{"formula": "orthorhombic ThRh", "sg": "Cmcm", "xc": "PBEsol+SOC", "EPC constant λ": 0.36, "share of the total EPC constant due to the three lowest-frequency phonon branches [%]": 54, "superconducting T_c [K]": 0.00, "superconducting Tc from anisotropic theory [K]": 0.00, "renormalized Sommerfeld coefficient γ_0(1 + λ_ep) [mJ/(K² mol of formula units)]": 4.0, "total density of states at E_F (spin up + spin down) [per eV per atom]": 0.62, "experiment": "superconducting temperature 0.36 K (B_f)"}
{"formula": "orthorhombic LaSn", "sg": "Cmcm", "xc": "r2SCAN meta-GGA", "EPC constant λ": 0.37, "share of the total EPC constant due to the three lowest-frequency phonon branches [%]": 40, "superconducting T_c [K]": 0.00, "superconducting Tc from anisotropic theory [K]": 0.12, "renormalized Sommerfeld coefficient γ_0(1 + λ_ep) [mJ/(K² mol of formula units)]": 4.6, "total density of states at E_F (spin up + spin down) [per eV per atom]": 0.72}
{"formula": "tetragonal NbPd6Zn", "sg": "P4/mmm", "xc": "r2SCAN meta-GGA", "EPC constant λ": 0.20, "share of the total EPC constant due to the three lowest-frequency phonon branches [%]": 35, "superconducting T_c [K]": 0.00, "superconducting Tc from anisotropic theory [K]": 0.00, "renormalized Sommerfeld coefficient γ_0(1 + λ_ep) [mJ/(K² mol of formula units)]": 8.7, "total density of states at E_F (spin up + spin down) [per eV per atom]": 0.39}
{"formula": "hexagonal TmFe4B", "sg": "P6/mmm", "xc": "GGA-PBEsol", "electron-phonon coupling strength in the minority spin channel": 0.65, "electron–phonon transport coupling constant λ_tr for minority-spin carriers": 0.66}
{"formula": "CaLaCuSi3", "sg": "Fmmm", "xc": "r2SCAN meta-GGA", "EPC constant λ": 0.41, "share of the total EPC constant due to the three lowest-frequency phonon branches [%]": 7, "superconducting T_c [K]": 0.45, "superconducting Tc from anisotropic theory [K]": 0.53, "McMillan superconducting critical temperature [K]": 0.51, "superconducting transition temperature from the Allen–Dynes formula [K]": 0.51}
{"formula": "rhombohedral Sc2InS", "sg": "R-3m", "xc": "r2SCAN meta-GGA", "EPC constant λ": 0.32, "share of the total EPC constant due to the three lowest-frequency phonon branches [%]": 46, "superconducting T_c [K]": 0.00, "superconducting Tc from anisotropic theory [K]": 0.00, "renormalized Sommerfeld coefficient γ_0(1 + λ_ep) [mJ/(K² mol of formula units)]": 6.1, "total density of states at E_F (spin up + spin down) [per eV per atom]": 0.49}
{"formula": "orthorhombic Ni3Ge2", "sg": "Pmma", "xc": "r2SCAN meta-GGA", "EPC constant λ": 0.32, "share of the total EPC constant due to the three lowest-frequency phonon branches [%]": 32, "superconducting T_c [K]": 0.00, "superconducting Tc from anisotropic theory [K]": 0.00, "renormalized Sommerfeld coefficient γ_0(1 + λ_ep) [mJ/(K² mol of formula units)]": 7.7, "total density of states at E_F (spin up + spin down) [per eV per atom]": 0.50}
{"formula": "monoclinic Ti2GeSi", "sg": "P21/m", "xc": "r2SCAN meta-GGA", "EPC constant λ": 0.12, "share of the total EPC constant due to the three lowest-frequency phonon branches [%]": 15, "superconducting T_c [K]": 0.00, "superconducting Tc from anisotropic theory [K]": 0.00, "renormalized Sommerfeld coefficient γ_0(1 + λ_ep) [mJ/(K² mol of formula units)]": 2.4, "total density of states at E_F (spin up + spin down) [per eV per atom]": 0.23}